{"compound": "Zn3Au2Na", "space_group": "P6/mmm, hexagonal", "method": "RPBE", "remark": "relaxed again to a volume 9% larger than its try's", "RPBE adsorption energy of C [eV]": 3.61}
{"compound": "Pd4Zn", "space_group": "R-3m", "system": "(0001) surface", "method": "RPBE", "RPBE adsorption energy of C [eV]": 1.807, "RPBE adsorption energy of CH3 [eV]": 0.83, "difference in adsorption energy (C minus CH3) calculated with the RPBE functional [eV]": 0.97}
{"compound": "ZnSnSb2", "space_group": "I-42d", "system": "(110) surface", "method": "RPBE", "RPBE adsorption energy of C [eV]": 4.30}
{"compound": "zinc blende GeSi", "space_group": "F-43m, cubic", "system": "(110) slab", "method": "RPBE", "RPBE adsorption energy of C [eV]": 2.45}
{"compound": "Heusler SnTiPd2", "space_group": "Fm-3m, cubic", "system": "(110) slab", "method": "RPBE", "RPBE adsorption energy of C [eV]": 1.951, "RPBE adsorption energy of CH3 [eV]": 0.42, "difference in adsorption energy (C minus CH3) calculated with the RPBE functional [eV]": 1.53}
{"compound": "Au3MgSr3", "space_group": "C2/m, monoclinic", "system": "(20-1) slab", "method": "RPBE", "RPBE adsorption energy of C [eV]": 3.77}
{"compound": "Ca3Ga3Al2", "space_group": "Cmcm", "system": "(010) surface", "method": "RPBE", "RPBE adsorption energy of C [eV]": 2.55}
{"compound": "Pt8Ge", "space_group": "I4/mmm", "system": "(301) surface", "method": "RPBE", "RPBE adsorption energy of C [eV]": 2.01}
{"compound": "Rh8ScThB8", "space_group": "P-4m2, tetragonal", "system": "(001) slab", "method": "RPBE", "RPBE adsorption energy of C [eV]": 2.30}
{"compound": "Ni5Mn3", "space_group": "Cmmm, orthorhombic", "system": "(221) slab", "method": "RPBE", "RPBE adsorption energy of C [eV]": 2.28}
{"compound": "W4Nb", "space_group": "I4/m, tetragonal", "system": "slab: large", "method": "RPBE", "remark": "+0.95 eV on another face", "RPBE adsorption energy of C [eV]": 0.66}
{"compound": "In2AsP", "space_group": "P-4m2, tetragonal", "system": "(112) slab", "method": "RPBE", "RPBE adsorption energy of C [eV]": 4.11}
{"compound": "GaRh2Y2", "space_group": "Immm, orthorhombic", "system": "(001) slab", "method": "RPBE", "RPBE adsorption energy of C [eV]": 2.47}
{"compound": "MgPd4Ag", "space_group": "Cmmm", "system": "(131) surface", "method": "RPBE", "RPBE adsorption energy of C [eV]": 2.52}
{"compound": "Sn2Au4K", "space_group": "I4/mcm, tetragonal", "system": "(100) slab", "method": "RPBE", "remark": "relaxed again to a volume 9% larger than its try's", "RPBE adsorption energy of C [eV]": 4.49}
{"compound": "Cu2Al2Te3Se", "space_group": "C2", "system": "(101) surface", "method": "RPBE", "RPBE adsorption energy of C [eV]": 3.95}
{"compound": "Co4ThHo", "space_group": "Pmmm, orthorhombic", "system": "(111) slab", "method": "RPBE", "RPBE adsorption energy of C [eV]": 1.847, "RPBE adsorption energy of CH3 [eV]": 0.35, "difference in adsorption energy (C minus CH3) calculated with the RPBE functional [eV]": 1.50}
{"compound": "FeMn7", "space_group": "Fm-3m, cubic", "system": "(111) slab", "method": "RPBE", "remark": "relaxed again into space group I4/mmm, with a volume 12% smaller than its try's", "RPBE adsorption energy of C [eV]": 1.28}
{"compound": "Zn2Pd3Er", "space_group": "P63/mmc, hexagonal", "method": "RPBE", "RPBE adsorption energy of C [eV]": 4.145, "RPBE adsorption energy of CH3 [eV]": 1.40, "difference in adsorption energy (C minus CH3) calculated with the RPBE functional [eV]": 2.75}
{"compound": "RhSe2", "space_group": "Pnma", "system": "(101) surface", "method": "RPBE", "RPBE adsorption energy of C [eV]": 3.43}
{"compound": "PtNi7", "space_group": "Fm-3m, cubic", "system": "(111) slab", "method": "RPBE", "RPBE adsorption energy of C [eV]": 2.11}
{"compound": "Nd2SiS", "space_group": "Cmcm", "system": "(010) surface", "method": "RPBE", "RPBE adsorption energy of C [eV]": 2.71}
{"compound": "In4RhCa", "space_group": "Pmma, orthorhombic", "method": "RPBE", "remark": "+3.16 eV on another face", "RPBE adsorption energy of C [eV]": 3.50}
{"compound": "Ni2Mn", "space_group": "I41/amd, tetragonal", "system": "(116) slab", "method": "RPBE", "RPBE adsorption energy of C [eV]": 2.33}